Calculated properties

Fe2IrNi9 in P4/mmm; DFT (r2SCAN); mean Bader basin volume (Fe) 10.2 Å³; mean Bader basin volume (Ni) 10.8 Å³; mean Bader basin volume (Ir) 16.0 Å³